## Zn2PtNiSr [#63]
LDA results
atomic volume: 17.3 Å3/atom

## TiSi (titanium monosilicide) [#63]
rSCAN results
remark: doubtful: it includes the strain energy of another functional's geometry
E_f: -0.80 eV/atom
measured: TiSi (Pnma): formation enthalpy = -159 kJ/mol

## AuMgNaF6 [#149]
r2SCAN results
remark: doubtful: the cells may be in different spin or electronic states, so their differences needn't come from the stated change; without LO-TO splitting
highest phonon wavenumber at q = 0 (without LO–TO splitting): 445 cm⁻¹

## L12 Ni3Pt [#221], +2% (110) biaxial strain, out-of-plane dimension fixed
r2SCAN results
min. optical phonon freq. at Γ (imag. as negative): 139.4 cm⁻¹

## CuNb4Sc [#123]
vdW-DF2 results
remark: doubtful: it includes the strain energy of another functional's geometry
E_f: 0.15 eV/atom

## V2WTaP4 [#42]
HSE06 results
E_f: -0.87 eV/atom

## La2AsTe [#166], -0.5% biaxial strain parallel to (11-20)
PBEsol results
min. optical phonon freq. at Γ (imag. as negative): 102.2 cm⁻¹

## GaVZr [#139], using the ZrVSn cell parameters
PET-OMat-S (machine-learned potential) results
remark: without LO-TO splitting
highest phonon wavenumber at q = 0 (without LO–TO splitting): 204 cm⁻¹

## PdMn2Cr [#225]
MACE-MPA-0 (machine-learned potential) results
E_f: -0.06 eV/atom

## SnScTe [#129], under 2 GPa pressure
r2SCAN results
average DOS within approximately ±0.2 eV of the Fermi level: 0.449 states/eV per atom

## AgAu5 [#65], +1% [010] uniaxial strain
HSE06 results
average DOS within approximately ±0.2 eV of the Fermi level: 0.222 states/eV per atom

## SnMg4S4Te [#160], using the Cd4SnS4Te cell parameters
revTPSS results
calculated band gap E_g: 1.06 eV

## MnTa3 [#123]
OFR2 results
average DOS within approximately ±0.2 eV of the Fermi level: 1.005 states/eV per atom
Fermi-surface average of v_F: 4.479 10⁵ m/s

## PtRu2 [#71]
MACE-MPA-0 (machine-learned potential) results
min. optical phonon freq. at Γ (imag. as negative): 114.3 cm⁻¹

## Nb6C2ON3 [#8]
r2SCAN results
remark: without LO-TO splitting
highest phonon wavenumber at q = 0 (without LO–TO splitting): 717 cm⁻¹

## AlCu3S4 [#121]
LDA results
atomic volume: 17.0 Å3/atom